First-principles data

1. anti-NiAs-type MoH: LDA density of states within about 0.4 eV of the Fermi level 0.478 states/eV per atom